When orthorhombic intermetallic Hf$_{2}$Al$_{3}$ in Fdd2 is calculated with PBEsol, the formation energy from the elements is -0.43 eV atom⁻¹.
When rhombohedral intermetallic Zr$_{3}$Ta$_{3}$Al$_{2}$ in R32 is calculated with BEEF-vdW, the average DOS within approximately ±0.4 eV of the Fermi level is 1.225 states/eV per atom.